Calculated properties

- monoclinic Nb2Mo2C3 (niobium molybdenum carbide) [C2/m, #12], substitutional Ti on the Nb site (Ti_{Nb}), 1 out of 8: PET-MAD-S 1.6 (machine-learned potential) substitution energy -0.9 eV
- tetragonal Ca4BiTe2I [I4/mmm, #139], substitutional Si on the Bi site (Si_{Bi}), 1 out of 4: HSE (remark: doubtful: it includes the strain energy of another functional's geometry) substitution energy 2.2 eV
- La3Zn2Ga [P4/mmm], Li substituting for Zn, 1 in 8: AM05 (remark: doubtful: it includes the strain energy of another functional's geometry) substitution energy 0.6 eV
- cubic Mg2GeO4 [Fd-3m, #227], substitutional Sr on the Mg site (Sr_{Mg}), 1 out of 8: HSE (remark: doubtful: it includes the strain energy of another functional's geometry) substitution energy 2.3 eV
- rhombohedral In2PbBr6 (indium lead bromide) [R3, #146], substitutional Hg on the In site (Hg_{In}) (site 1 of 2), 1 out of 8: r²SCAN substitution energy 2.5 eV
- BaPdZnSb2 [Cmme], Bi substituting for Sb (4-fold site), 1 in 12: PET-MAD-S 1.6 (machine-learned potential) substitution energy 0.3 eV
- monoclinic CrWN2 (chromium tungsten nitride) [Cm, #8], substitutional Ti on the W site (Ti_{W}), 1 out of 8: r²SCAN (remark: doubtful: it includes the strain energy of another functional's geometry) substitution energy -3.8 eV
- orthorhombic Ti5Si2Bi [Fmmm, #69], substitutional Pb on the Si site (Pb_{Si}), 1 out of 8: r²SCAN substitution energy 2.6 eV
- monoclinic Y5ScN6 (yttrium scandium nitride) [C2/m, #12], substitutional In on the Y site (In_{Y}) (site 3 of 3), 1 out of 15: GGA-PBEsol substitution energy 4.1 eV
- monoclinic CdSnZnO3 (cadmium tin zinc oxide) [P21/m, #11], substitutional Cu on the Zn site (Cu_{Zn}), 1 out of 4: rVV10 substitution energy 1.7 eV
- Na3InCl6 [R3], Hg substituting for Na (site 3 of 3), 1 in 9: HSE substitution energy 3.7 eV
- tetragonal Co-Pt-Al compound Co3PtAl4 [P4/mmm, #123], substitutional Ge on the Al site (Ge_{Al}), 1 out of 16: HSE substitution energy 1.4 eV